First-principles data

r2SCAN predicts that a (010) slab of indium monoselenide (InSe) [Pnnm, no. 58] (11.1 Å slab) (remark: doubtful: it includes the strain energy of another functional's geometry) has a γ_surf of 0.67 J/m².